Simulation summary

When CsAgZnCl4 (space group P21/m) is calculated with r2SCAN+rVV10, the conduction-band density-of-states effective mass is 0.42 mₑ, the Nc at 300 K is 6.8e+18 cm⁻³, the spacing of the two lowest CBs is 1.12 eV, the mh* is 2.9 mₑ, the hole DOS effective mass is 8.6 mₑ and the Nv at 300 K is 6.3e+20 cm⁻³.
When fluorpyromorphite (Pb5(PO4)3F) is calculated with r2SCAN, the conduction-band density-of-states effective mass is 4.0 mₑ, the Nc at 300 K is 2e+20 cm⁻³, the spacing of the two lowest CBs is 0.00 eV, the mh* is 4.9 mₑ, the hole DOS effective mass is 7.7 mₑ and the Nv at 300 K is 5.4e+20 cm⁻³.
When monoclinic HgReO4Cl (space group C2/m) is calculated with r2SCAN+rVV10, the conduction-band density-of-states effective mass is 5.8 mₑ, the Nc at 300 K is 3.5e+20 cm⁻³, the spacing of the two lowest CBs is 0.48 eV, the mh* is 3.4 mₑ, the hole DOS effective mass is 9.6 mₑ and the Nv at 300 K is 7.4e+20 cm⁻³.
We ran r2SCAN+rVV10 on monoclinic C8H12NO5PS2 (space group P2_1/m) and found that its conduction-band density-of-states effective mass is 9.3 mₑ, its Nc at 300 K is 7.1e+20 cm⁻³, its spacing of the two lowest CBs is 0.00 eV, its mh* is 11 mₑ, its hole DOS effective mass is 12 mₑ and its Nv at 300 K is 1e+21 cm⁻³.